With r2SCAN meta-GGA, we obtain for nitrogen impurity on a silicon site at a pure-edge Lomer dislocation in silicon (Fd3̄m) (Burgers vector 1/2⟨110⟩, line along ⟨110⟩, glide plane (001), core structure: 5/7 ring, one defect per 15.4 Å of line) (remark: the crystal between the cell's cores is strongly sheared) a distance from N to its nearest atom (at the core, charge +1) of 1.91 Å, a Löwdin charge of N (at the core, charge +1) of -0.77 e, a distance of its best site from the core's centre (charge +1) of 4.0 Å and an excess Voronoi volume of its best site in the clean core (charge +1) of -10.9 %.

With harmonic transition-state theory on r2SCAN+rVV10//rev-vdW-DF2, we obtain for the step Mo(CH₂CHCH₂)* + H* ⟶ CH₃CHCH₂* + Mo* on the Mo(321) slab (remark: the same calculation in rev-vdW-DF2 missed its lab check on barriers; the saddle is only one stage's, and another may be higher; DFT didn't follow the whole path) a log10 of the forward rate constant in s⁻¹ (200 °C, per site at unit coverages) of -1.0, a log10 of the forward rate constant in s⁻¹ (300 °C, per site at unit coverages) of 1.5, a log10 of the forward rate constant in s⁻¹ (400 °C, per site at unit coverages) of 3.3 and a log10 of the backward rate constant in s⁻¹ (300 °C, per site at unit coverages) of 9.9.

With LAK on r2SCAN geometries, we obtain for an O atom (bonded to 2 Ga and 1 Zn; 2.88 Å from the defect) at an O vacancy holding one H (charge +1; as H on metal; the missing O was bonded to 1 In, 1 Ga and 1 Zn; nearest metals Ga at 1.7 Å, Zn at 2.0 Å, In at 2.3 Å, Ga at 2.8 Å and Ga at 3.3 Å) in low-density a-InGaZnO₄ (ρ = 5.53 g/cm³) (remark: such values missed their lab check; a learned potential made the glass; includes a lasting rearrangement of the glass) a quadrupole coupling C_Q of ¹⁷O of 5.59 MHz.

With DD-PBE0, we obtain for O_i defect in amorphous In-Ga oxide, cation ratio In:Ga = 1:2 (site with a peroxide configuration at q = 0, O–Ga = 1.93 Å and O–In = 2.58 Å on one O, O–In = 2.09 and 2.22 Å on the other) (remark: a learned potential made the glass; not checked against measurements, and a related check on crystals missed; a single hole may be bound too weakly; one site in one model) a transition level below conduction band (0/-1) of 0.92 eV, a transition level below conduction band (-1/-2) of 2.00 eV, a transition level above valence band (0/-1) of 2.87 eV and a transition level above valence band (-1/-2) of 1.80 eV.

Calculations on a 4-atom Cu cluster on β-Si3N4(0001) with 6.0 Si-H and 6.0 NH per nm² (unreacted adsorbed state) with r2SCAN+rVV10 (remark: this method missed its lab check; rests on an intact structure that is metastable against reacting with the surface; the flat form isn't level) yield an energy of the heaped or upright form less the flat-lying form of -0.06 eV.

With r2SCAN meta-GGA, we obtain for TiSi₂ (C54) (122) twin boundary (in the a<b<c setting) a shortest Si-Si distance of 2.31 Å, a shortest Si-Ti distance of 2.45 Å and a shortest Ti-Ti distance of 2.91 Å.

Calculations on aniline adsorbed on a-TiO₂ (4.1 OH/nm²) (surface cell area 1.46 nm², p = 10 Pa) with transition-state theory on ωB97M-V//r2SCAN+rVV10 (remark: not checked against measurements; one patch of a glass that a learned potential made) yield a log10 of the equilibrium fractional coverage by the intact molecule, ignoring reactions (250 °C) of -1.6.

With ωB97X-D3(BJ), we obtain for the transition state for the gas-phase ligand-exchange reaction TiBr₄ + BCl₃ → TiBr₃Cl + BBrCl₂ (step 1 of 2 on the singlet surface) a B-Br distance (bond that the reaction forms) of 2.42 Å and a B-Br Mayer bond order (bond that the reaction forms) of 0.45.